Si, complex formed by a substitutional nitrogen impurity and a substitutional carbon impurity (N_Si–C_Si), charge 0, spin 1/2, about C3v symmetry, nucleus: Si with 4 Si at 2.35 to 2.38 Å, 3.38 Å from the atom with the most spin, mean of 3 alike; HSE06 (remark: sensitive to the k-mesh; rough, as it's sensitive to the k-mesh; the isotropic part lacks core polarization); isotropic ²⁹Si hyperfine coupling a: -35.0 MHz; axial ²⁹Si hyperfine coupling b (A∥ = a + 2b): -7.22 MHz
4H-SiC, complex formed by carbon-site nitrogen and carbon-site fluorine (N_C–F_C), 4H polytype, charge +1, spin 1/2, on the hexagonal site of C and the quasi-cubic site of C, about C1 symmetry, nucleus: Si with 3 C at 1.87 to 1.99 Å, 3.11 Å from the atom with the most spin; HSE06 (remark: this charge is never the stable one; rough, as it's sensitive to the k-mesh; the isotropic part lacks core polarization); isotropic ²⁹Si hyperfine coupling a: 43.9 MHz; axial ²⁹Si hyperfine coupling b (A∥ = a + 2b): -4.83 MHz